r2SCAN+rVV10 run on ordered ZnGe₀.₅Si₀.₅As₂ (space group I4̄2m, no. 121) finished: V/N = 21.7 Å³/atom